Calculated properties

CsCoFeO4 (I-4) (transition: Curie) was studied in r2SCAN linear response, Monte Carlo, where its linear-response Curie temperature T_C equals 1580 K.
Within r2SCAN, triclinic Na5CoO4F2 (P-1, No. 2) is found to have an E_f of -1.88 eV atom⁻¹.
tetragonal Tl4BaSBr4 (I4/mmm, No. 139) was studied in r2SCAN, where its E_f equals -1.25 eV atom⁻¹.
Within r2SCAN+U, tetragonal CaMnF4 (I4/mcm, No. 140) is found to have a magnetization M of 0.00 μ_B/atom.
rhombohedral Pb2CoTeO6 (R-3, No. 148) was studied in r2SCAN+U, where its theoretical band gap equals 2.57 eV.
Within r2SCAN, orthorhombic La2NiO3F2 (Cccm, No. 66) is found to have a theoretical minimum direct band gap of 2.20 eV.
Within r2SCAN+rVV10, tetragonal AgBe2InTe4 (I-42m, No. 121) is found to have an average volume per atom of 27.5 Å³ per atom.
Within r2SCAN+U, monoclinic CsAgFeF6 (C2/c, No. 15) is found to have a maximum local magnetic moment of 4.02 μB, a μ_0M_s of 0.00 T and an energy of the lowest non-ferromagnetic order relative to the ferromagnetic state of -98 meV per magnetic atom.